DFT results

DD-RSH-CAM gives Al7 F17 O2 (C2) a theoretical excess of the least direct gap over the band gap by DD-RSH-CAM of 0.00 eV.
DD-RSH-CAM predicts that rock-salt MgS (Fm-3m) has a theoretical excess of the least direct gap over the band gap by DD-RSH-CAM of 0.97 eV.